Q: What does GGA-PBEsol give for tetragonal (P42/nmc) ZrO2 with Ta on 12.5% of the cation sites and N on 6.25% of the anion sites (stress-free, one quasi-random Zr28Ta4O60N4 cell) (remark: not checked against measurements)?
A: The theoretical VBM–CBM gap (counting any defect levels) is 3.49 eV.

Q: What does ωB97M-V/C-PCM//B3LYP-D4 give for SiF(OSiH3)3 + H2O2 → HF + Si(OOH)(OSiH3)3 (in water) (undissociated molecules at 1 mol/L in pure water, no explicit solvent) (remark: checked against only a few measurements)?
A: The Gibbs free energy of reaction at 25 °C is 54.0 kJ mol⁻¹.

Task: estimate the RPBE result for the Σ25 (710)[001] symmetric tilt grain boundary in rock-salt TiN (remark: not checked against measurements).
Answer: work of separation (W_sep) 0.84 J/m2

Q: What does rev-vdW-DF2 on r2SCAN+rVV10 geometries give for the reaction Mg-O + H2O → Mg-OH + H-O of one molecule with one Mg-O bond in amorphous phase of MgSiO3 (lowest found in a search over such bonds) (remark: barely checked against measurements; a learned potential made the glass; probably about 0.2 eV too low, to judge by coupled cluster on molecules; the search is unsure in glasses with a metal; the molecule may have easier ways to react; the attacked bond doesn't fully break)?
A: The energy of the activated complex relative to the free gas and the bare glass is -0.82 eV.

Q: What does rev-vdW-DF2 give for cyclo[C(CH2CH3)CCHCHCH] adsorbed on Ru(10-15) (remark: this method missed its lab check)?
A: The E_f (vs. CH4(g), H2(g)) is 4.72 eV.

Task: estimate the r2SCAN-D4//PBE0-D3(BJ) result for the gas-phase reaction SnMe3(NHMe) → SnMe3 + NHMe (remark: not checked against measurements).
Answer: bond-breaking enthalpy at 298 K 262.6 kJ mol⁻¹

Q: What does GGA-PBEsol give for the band of the O-H stretch of hydrogen-bonded OH bonded to two Hf (3 modes per cell) at the reacting site before the step O-H* + HfI4 → O-HfI3* + HI on OH-covered monoclinic HfO2(-111) (2.3 terminal OH nm⁻², 2.3 bridging OH nm⁻²) (1.3 nm² cell) (remark: such values missed their lab check in r2SCAN+rVV10)?
A: The intensity-weighted average harmonic wavenumber is 2682 cm-1.

Q: What does r²SCAN give for antipolar orthorhombic (Pbca) Hf0.5Zr0.5O2 doped with 3.12 cat.% Mg, charge-compensated by oxygen vacancies on 1.56% of the O sites (clamped to the polar phase's (001) plane at -2% biaxial strain, in its own lowest orientation, one quasi-random Zr16Hf15MgO63 cell) (remark: not checked against measurements)?
A: The shortest lattice parameter of the pseudocubic cell is 4.948 Å, the length of the middle pseudocubic axis is 5.153 Å and the length of the longest pseudocubic cell edge is 5.255 Å.

Task: estimate the harmonic transition-state theory on optB88-vdW//rev-vdW-DF2 result for the reaction HCl* → Cl* + H* on Si-terminated CoSi2(111) precovered with 8.1 Cl per nm² (1.12 nm² cell) (remark: the same calculation in rev-vdW-DF2 missed its lab check on clean surfaces' barriers; the barrier may be too high, as the path starts above the reactants' lowest state; the surface itself rearranges).
Answer: log₁₀ of the reaction probability per gas-surface collision at 300 °C, without blocking by the layer -17.2

Task: estimate the RPBE on rescaled rev-vdW-DF2 geometries result for Cl in place of one Ta atom 4.0 Å below the Al-terminated Al3Ta(110) surface (Cl relaxes off the site) (remark: the same calculation in rev-vdW-DF2 missed its lab check on pure metals).
Answer: formation energy of substitutional Cl on the Ta site relative to HCl(g) − 1/2 H2(g) and Ta(s) 3.16 eV

Task: estimate the r2SCAN+rVV10 result for one Ar atom in glassy SiO_x at x = 1.75 (Si40O70 structural model) (at one cell's bottleneck, in a ring of 7 Si and 7 O atoms, centred 1.96 Å from the nearest atom of the undisturbed glass, closest contact Ar to O 2.60 Å) (remark: not checked against measurements; the glass is a bond-switching model).
Answer: bottleneck energy of the easiest permeation path through the glass, relative to the permeant in vacuum 1.15 eV, percolation barrier for diffusion through the glass, measured from the deepest site 1.43 eV and zero-point contribution to the permeation barrier 0.02 eV

Task: estimate the HSE06 on r2SCAN geometries result for an O atom (bonded to 4 In; 3.29 Å from the defect) at an O vacancy holding one H (charge +1; as H on metal; the missing O was bonded to 2 In and 1 Zn; nearest metals In at 1.9 Å, In at 2.2 Å, Zn at 3.0 Å, Ga at 3.2 Å and In at 3.7 Å) in amorphous indium gallium zinc oxide with an atomic ratio of In:Ga:Zn = 3:1:1 (remark: such values missed their lab check; a learned potential made the glass; includes a lasting rearrangement of the glass).
Answer: electric quadrupole coupling constant C_Q of the O-17 nucleus 1.86 MHz